## an N vacancy near the interface of HfO2 on GaN(0001), 1.5 Å into the GaN from interface 1, the Ga face, (0001), of GaN against HfO2, total charge +1, reaction: the N vacancy + H2 → 2 H on its cations
r2SCAN meta-GGA results
remark: one path at one site in one model; a doubtful saddle; may include a change elsewhere in the stack; no saddle lies above both ends; more than one step, with one saddle converged; the path dips below its end; not checked against measurements
reverse barrier: 2.01 eV